First-principles data

Crystal	Case	Theory	Remark	log10 of the ratio of the uptake rate on Co(0001) to that on SiO2 at 150 °C
bare cobalt(0001) versus amorphous SiO2, OH coverage 4.1 nm⁻²	initial uptake of tricarbonyl(trimethylenemethane)ruthenium after the inhibitor aniline (100 Pa; a layer with a one-molecule gap in each cell wherever it stays), at 10 Pa precursor	transition-state theory on rev-vdW-DF2//r2SCAN+rVV10 (no better than guessing on published processes)	this method missed its lab check on sticking probabilities; first steps on ideal surfaces, not a film's selectivity; one patch of a glass that a learned potential made; the reference surface relaxed to a lower form; the slab has a lower form; this approach missed its lab check on selectivity; uptake on Co(0001) is rough	8.7